Calculated properties

Formula; Space group; Functional; Net moment [μB/atom]
ReSi15N32; #148; r2SCAN; 0.00